First-principles data

When the (001) surface plane of tetragonal Cs<sub>2</sub>CaF<sub>4</sub> in I4/mmm (thickness t = 7.4 Å) is calculated with vdW-DF3-opt2, the calculated electronic band gap is 4.96 eV.
We ran DFT-HSE06 on rhombohedral K<sub>4</sub>ZnSb<sub>2</sub> in R-3m and found that its calculated E<sub>g</sub>^dir is 1.486 eV.
When a neutral B<sub>S</sub> center (site 3 of 6) in triclinic Ag<sub>9</sub>BS<sub>6</sub> in P1 (simulation box of 32 atoms) is calculated with DFT-r2SCAN, the calculated electronic gap between occupied and empty levels is 0.000 eV.
We ran DFT-HSE06 on a neutral V<sub>Cu</sub> center (site 2 of 3) in orthorhombic Cu<sub>2</sub>O<sub>3</sub> (dicopper trioxide) in Cmmm (30-atom host supercell, Cu-rich regime) (remark: doubtful: it includes the strain energy of another functional's geometry) and found that its ΔE<sub>f</sub> is 4.18 eV.
When the (11-20) surface plane of rhombohedral Co<sub>6</sub>Pd in R-3m (thickness t = 6.3 Å) is calculated with DFT-r2SCAN, the calculated electronic band gap is 0.00 eV.
When monoclinic InAl<sub>2</sub>Sb<sub>3</sub> in C2 is calculated with HSE12, the calculated electronic band gap is 1.79 eV.
When cubic TiNbMoCo in F-43m is calculated with PBEsol+SOC, the DOS within ~0.4 eV of E<sub>F</sub> is 0.710 states/eV per atom.
We ran DFT-PBEsol on a Pb<sub>Mn</sub> center in monoclinic Na<sub>3</sub>Mn<sub>2</sub>SbO<sub>6</sub> in C2/m (site fraction 1/6) and found that its calculated largest gap near E<sub>F</sub> is 0.660 eV and its calculated electronic gap between occupied and empty levels is 0.660 eV.
When W3Cu2Al4 in C2/m is calculated with DFT-r2SCAN, the DOS within ~0.4 eV of E<sub>F</sub> is 0.585 states/eV per atom.
When the (110) surface plane of tetragonal Ba<sub>3</sub>Mg<sub>4</sub>La in P4/mmm (thickness t = 8.8 Å) is calculated with r2SCAN+D3(BJ)-ATM (remark: doubtful: it includes the strain energy of another functional's geometry), the surface energy σ is 0.59 J/m2.
We ran DFT-r2SCAN on Sc6Zn5Si in Cmmm and found that its formation energy is -0.48 eV atom⁻¹.
We ran DFT (LDA) on Ge substituting for C in Y2CI2 in R-3m (1 in 7) (remark: doubtful: it includes the strain energy of another functional's geometry) and found that its substitution energy E<sub>sub</sub> is -0.62 eV.
We ran DFT-PBEsol on wurtzite-derived orthorhombic zinc tin nitride in Pna2<sub>1</sub> and found that its formation energy is -0.07 eV atom⁻¹.
We ran vdW-DF-cx on an Ag<sub>Zn</sub> center in cubic RuRhZnSn in F-43m (site fraction 1/8) and found that its DOS within ~0.4 eV of E<sub>F</sub> is 0.441 states/eV per atom.
When a Mg<sub>Mn</sub> center in rhombohedral Mn<sub>2</sub>Co<sub>4</sub>AlGe in R-3m (site fraction 1/8) is calculated with BEEF-vdW (remark: doubtful: it includes the strain energy of another functional's geometry), the substitution energy E<sub>sub</sub> is 0.74 eV.
When Ni substituting for Zn in CoPtZn2 in P4/mmm (1 in 16) is calculated with DFT-r2SCAN, the substitution energy E<sub>sub</sub> is 0.47 eV.